Simulation summary

compound	symmetry	method	maximum local moment m_max [μB]	net magnetization [T]	energy gain of the FM state over the most stable alternative spin configuration [meV per magnetic atom]
Magnéli phase V5O9	P-1	r²SCAN+U	1.39	0.58	7
SrCoGe₂O₆	C2/c, #15	r²SCAN+U	2.64	0.00	-3